First-principles data

crystal & system & functional & mixing enthalpy ΔH_mix with respect to TiPt2S2Se4 and TiPt2Te2Se4 in the same 2D structure [meV atom⁻¹] \\
\hline
TiPt2TeSSe4 & two-dimensional structure & PBE & 36.10 \\